Calculated properties

Within r2SCAN meta-GGA, the (001) surface of Ta2V3C4 [C2/m] is found to have a surface energy of 2.54 J/m2.
LiZnBO3 [Cc] was studied in r2SCAN meta-GGA, where its formation energy equals -2.24 eV/atom.
YS2 [C2/m] was studied in r2SCAN meta-GGA, where its net magnetic moment equals 0.00 μB/atom.
The (001) surface of CdBiP [C2] was studied in r2SCAN+rVV10, where its surface energy equals 0.49 J/m2.